First-principles data

BaSrCaReS6 (space group I-4) by PET-OMat-S (machine-learned potential) → cell volume per atom 24.6 A^3/atom